| crystal | symmetry | method | theoretical DD-RSH-CAM minimum direct gap minus fundamental gap [eV] |
|---|---|---|---|
| In2O(PO4) | P-1 | DD-RSH-CAM with spin-orbit coupling | 0.27 |